{"compound": "GaAlAs2", "space_group": "P3m1", "system": "P3m1 order with 17% unlike pairs", "method": "DFT-PBE", "volume [Å³ per atom]": 24}
{"compound": "Cu1 Na1 O1", "space_group": "I4/mmm", "system": "biaxial ε∥ = -1.2%, (001) plane", "method": "DFT-PBE", "remark": "doubtful", "mean in-plane stress, positive in tension [GPa]": -1.444}
{"compound": "tantalum pentoxide", "space_group": "Pmmn", "system": "biaxial ε∥ = +0.5%, (001) plane", "method": "DFT-PBE", "energy relative to the unstrained cell [meV/atom]": 0.921, "mean in-plane stress, positive in tension [GPa]": 2.403}
{"compound": "Sr2HfPbO6", "space_group": "P4/mmm", "method": "DFT-PBE", "remark": "doubtful", "hole mass (harmonic mean over directions) [m_e]": 1.237}
{"compound": "C2 K2 Pt1", "space_group": "P3̄m1", "system": "biaxial ε∥ = -1%, (0001) plane", "method": "PET-OMat-S+D3(BJ) (machine-learned potential)", "energy relative to the unstrained cell [meV/atom]": 0.966, "mean in-plane stress, positive in tension [GPa]": -0.678}
{"compound": "CdHgSeTe", "space_group": "Pmm2", "method": "DFT-PBEsol", "volume [Å³ per atom]": 31}
{"compound": "Bi2 Ge1 Te4", "system": "freestanding sheet", "method": "HSE06@PBE", "calculated band gap [eV]": 1.4}
{"compound": "Ir1 Mn6 N2 Ni1", "space_group": "P4/mmm", "method": "DFT-PBEsol", "density of states within about 0.2 eV of the Fermi level [states/eV per atom]": 1.228}